Computed values

In experiments on La2O3 (P-3m1), the density is 6500 kg/m³ and the bulk modulus is 113 GPa (A-type hexagonal). According to DFT (r2SCAN), hexagonal lanthanum(III) oxide (P-3m1) has a modulus of elasticity in shear of 42.7 GPa, a Young's modulus of 115 GPa, a Poisson ratio of 0.34, a mass density of 6.58 g/cc, a bulk modulus of 116 GPa and a universal anisotropy index A^U of 2.7.
At the DFT (r2SCAN) level, CaZnGa intermetallic (P63/mmc) shows an abs. cross section per particle volume (small sphere in water, 400–700 nm) of 29 μm²/μm³ and an abs. cross section per particle volume (small sphere in water, 700–1350 nm) of 4.4 μm²/μm³.
According to DFT (r2SCAN), SrYAu2Ga4 intermetallic (Amm2) has a main component Vzz of the EFG tensor at Sr of 3.32 ×10²¹ V/m², a ηQ(Sr) of 0.18, a Sr quadrupolar coupling magnitude of 24.5 MHz, a max. NQR freq. (Sr) of 4.07 MHz, a main component Vzz of the EFG tensor at Y of 2.64 ×10²¹ V/m² and a ηQ(Y) of 0.47.
According to DFT (r2SCAN), ZrAg2Zn3 intermetallic (P4/mmm) has a plasma frequency of 5.63 eV, a vF,rms of 7.22 ×10⁵ m/s, a resistivity–mean free path product (ρλ) of 11.8 ×10⁻¹⁶ Ω m², an ωp,min of 4.30 eV, a maximum Drude plasma frequency of 6.19 eV and a product of resistivity and electron mean free path along the most favourable axis of 9.56 ×10⁻¹⁶ Ω m².